Formula	Symmetry	System	Method	Result
NbWSe2S2	P3m1, #156	superlattice, 2/2 stacking	PBE+D3(BJ)	formation energy -0.9 eV atom⁻¹
In2Ga2Sb3As	Cm, #8	superlattice, 1/1 stacking	MACE-MPA-0+D3(BJ) (machine-learned potential)	compression modulus 50 GPa
Al2Ga2P2AsSb	C2, #5	superlattice, 1/1 stacking	GFN1-xTB (tight binding)	compression modulus 68 GPa
Na2TaNbO6	Pmm2, #25	superlattice, 2/2 stacking	DFT (r2SCAN)	electron effective mass m* 0.51 m_e